Calculated properties

Compound	Case	Functional	Remark	Result
Zr-O bond breaking by F⁻(aq) in ZrO2 modeled as a Zr(OH)3-OZr(OH)3 cluster	no further explicit waters, etchant at 1 mol/L, an alternative to the lowest path found, a path on which the metal first binds the new group	ωB97M-V/C-PCM//B3LYP-D4	this method missed its lab check; the metal has fewer neighbors than in many solids, so may react far more easily than its film; the metal may hold too few waters; with so few waters the barrier may be far off; ωB97M-V's barriers on metals are below measured ones; forms with a further bridge, which can be much lower, were left out	ΔG‡(25 °C, largest rise from reactants or any earlier minimum) 122.8 kJ/mol
Si(OH)3-OH + OH⁻ in water (Si-O bond cleavage)	no further explicit waters, etchant at 1 mol/L, associative path	ωB97M-V/SMD//B3LYP-D4	this method missed its lab check; with so few waters the barrier may be far off	ΔG‡(25 °C, largest rise from reactants or any earlier minimum) 54.9 kJ/mol; log10(k_Eyring/s⁻¹) per bond at 25 °C with 1 mol/L etchant 3.2
aqueous AlF2(H2O)-OAl(OH)2(H2O) + HF2⁻ reaction (Al–O cleavage, Al2O3 cluster model)	3 further explicit waters, etchant at 1 mol/L, a path on which the metal first binds the new group	LC-ωPBE-D3(BJ)/SMD//B3LYP-D4	this method missed its lab check; the metal has fewer neighbors than in many solids, so may react far more easily than its film; the metal may hold too few waters; ωB97M-V's barriers on metals are below measured ones; forms with a further bridge, which can be much lower, were left out	ΔG‡(25 °C, largest rise from reactants or any earlier minimum) 37.1 kJ/mol; log10(k_Eyring/s⁻¹) per bond at 25 °C with 1 mol/L etchant 6.3
Si-Si cleavage reaction between F⁻(aq) and the Si(SiH3)(OH)2-SiH3 cluster model of silicon	no further explicit waters, etchant at 1 mol/L, associative path	r²SCAN-D4/SMD//B3LYP-D4	this method missed its lab check; with so few waters the barrier may be far off	ΔG‡(25 °C, largest rise from reactants or any earlier minimum) 21.7 kJ/mol; log10(k_Eyring/s⁻¹) per bond at 25 °C with 1 mol/L etchant 9.0
water-induced W–O bond scission in aqueous WO2(OH)-OWO2OH (a molecular model of WO3)	3 further explicit waters, in pure water, hydrolysis	PBE0-D3(BJ)/SMD//B3LYP-D4	this method missed its lab check; the metal has fewer neighbors than in many solids, so may react far more easily than its film; the metal may hold too few waters; ωB97M-V's barriers on metals are below measured ones; forms with a further bridge, which can be much lower, were left out	ΔG‡(25 °C, largest rise from reactants or any earlier minimum) 26.0 kJ/mol; per-bond log10 TST rate (rate in s⁻¹) in water alone at T = 25 °C 8.2
the aqueous cleavage of the Hf-O bond of Hf(OH)3-OHf(OH)3 (a cluster model of HfO2) by H2PO4⁻	3 further explicit waters, etchant at 1 mol/L, a path on which the metal first binds the new group	ωB97M-V/C-PCM//B3LYP-D4	this method missed its lab check; the metal has fewer neighbors than in many solids, so may react far more easily than its film; the metal may hold too few waters; ωB97M-V's barriers on metals are below measured ones; forms with a further bridge, which can be much lower, were left out	ΔG‡(25 °C, largest rise from reactants or any earlier minimum) 59.1 kJ/mol; log10(k_Eyring/s⁻¹) per bond at 25 °C with 1 mol/L etchant 2.4
the aqueous cleavage of the Ga-O bond of Ga(OH)2(H2O)-OZn(OH)(H2O)2 (a cluster model of an oxide of In, Ga, Zn or Sn, such as IGZO or ITO) by oxalic acid	3 further explicit waters, etchant at 1 mol/L, a path on which the metal first binds the new group	ωB97M-V/C-PCM//B3LYP-D4	this method missed its lab check; the metal has fewer neighbors than in many solids, so may react far more easily than its film; the metal may hold too few waters; ωB97M-V's barriers on metals are below measured ones; forms with a further bridge, which can be much lower, were left out	ΔG‡(25 °C, largest rise from reactants or any earlier minimum) 60.1 kJ/mol; log10(k_Eyring/s⁻¹) per bond at 25 °C with 1 mol/L etchant 2.3
the aqueous cleavage of the Ge-Ge bond of GeH2(OH)-GeH3 (a cluster model of germanium) by HF2⁻ with NH4⁺	3 further explicit waters, etchant at 1 mol/L, its parts already together, an alternative to the lowest path found, associative path	PBE0-D3(BJ)/SMD//B3LYP-D4	this method missed its lab check; rough, as a constrained structure stands in for a saddle; ωB97M-V's barriers for Ge and SiGe are far above those from measured etch rates	ΔG‡(25 °C, largest rise from reactants or any earlier minimum) 132.9 kJ/mol
the aqueous cleavage of the Sc-O bond of ScCl2(H2O)-OSc(OH)2(H2O) (a cluster model of Sc2O3) by acid hydrolysis with H3O⁺	3 further explicit waters, etchant at 1 mol/L, hydrolysis	r²SCAN-D4/SMD//B3LYP-D4	this method missed its lab check; the metal has fewer neighbors than in many solids, so may react far more easily than its film; the metal may hold too few waters; ωB97M-V's barriers on metals are below measured ones; forms with a further bridge, which can be much lower, were left out	ΔG‡(25 °C, largest rise from reactants or any earlier minimum) 49.6 kJ/mol; log10(k_Eyring/s⁻¹) per bond at 25 °C with 1 mol/L etchant 4.1
In-O bond breaking by F⁻(aq) in In2O3 modeled as an In(OH)2(H2O)-OIn(OH)2(H2O) cluster	3 further explicit waters, etchant at 1 mol/L, a path on which the metal first binds the new group	ωB97M-V/SMD//B3LYP-D4	this method missed its lab check; the metal has fewer neighbors than in many solids, so may react far more easily than its film; the metal may hold too few waters; ωB97M-V's barriers on metals are below measured ones; forms with a further bridge, which can be much lower, were left out	ΔG‡(25 °C, largest rise from reactants or any earlier minimum) 38.3 kJ/mol; log10(k_Eyring/s⁻¹) per bond at 25 °C with 1 mol/L etchant 6.1
aqueous cleavage of the Si-N bond of Si(OPO(OH)2)(OH)2-NHSiH3 (a cluster model of nitride in phosphoric acid) by two HF	3 further explicit waters, etchant at 1 mol/L, its parts already together, an alternative to the lowest path found, associative path	LC-ωPBE-D3(BJ)/SMD//B3LYP-D4	this method missed its lab check; ωB97M-V's Si-N barriers are far below those from measured etch rates	ΔG‡(25 °C, largest rise from reactants or any earlier minimum) 28.2 kJ/mol
the aqueous cleavage of the Si-C bond of Si(OH)3-CH3 (a cluster model of a low-k organosilicate) by water	6 further explicit waters, in pure water, an alternative to the lowest path found, direct path with no adduct	PBE0-D3(BJ)/SMD//B3LYP-D4	this method missed its lab check	ΔG‡(25 °C, largest rise from reactants or any earlier minimum) 198.2 kJ/mol